Simulation summary

When the reaction N-H* + Hf(NEtMe)4 → N-Hf(NEtMe)3* + HNEtMe (Hf(NEtMe)4 = tetrakis(ethylmethylamido)hafnium) on amorphous Si3N4 film surface with NH2 and NH site densities of 4.3 and 4.3 nm⁻², respectively (supercell area of 2.33 nm²) is calculated with r2SCAN+rVV10 (remark: its edge-sharing tetrahedra may be unusually reactive; one patch of a glass that a learned potential made; the slab has a lower form), the length of the new Hf-N bond in the product is 2.04 angstrom.